First-principles data

wurtzite AlN (P63mc), Si on Al's site next to a vacancy of N, charge -3, spin 1/2, about Cs symmetry, nucleus: N with 3 Al at 1.80 to 1.82 Å, 2.66 Å from the atom with the most spin, mean of 2 alike | DFT-HSE06 | principal ¹⁴N hyperfine value (smallest in size): 22.5 MHz | principal ¹⁴N hyperfine value (middle in size): 22.6 MHz | principal ¹⁴N hyperfine value (largest in size): 36.1 MHz | core-polarization part of the isotropic ¹⁴N hyperfine coupling: -4.15 MHz